Computed values

* rutile vanadium dioxide, [110], [001] shear strain component = +2.4%: MS-PBEl net magnetization 0.3 Bohr magnetons per atom